First-principles data

HSE06 run on Br1 F6 Rb1(11-20) (R-3m), film thickness 7.8 Å finished: ⟨dNN⟩ = 1.985 Å, film thickness t from the outermost nuclear positions = 6.809 Å, minimum interatomic distance = 1.801 Å